{"formula": "WPO₄F", "sg": "C2/c, no. 15", "xc": "r2SCAN-L", "remark": "doubtful: it includes the strain energy of another functional's geometry", "formation enthalpy [eV atom⁻¹]": -2.01}
{"formula": "PtV₂Se₆", "sg": "C2/m, no. 12", "case": "spins ferromagnetic", "xc": "OFR2", "remark": "doubtful: it includes the strain energy of another functional's geometry", "formation enthalpy [eV atom⁻¹]": -0.64}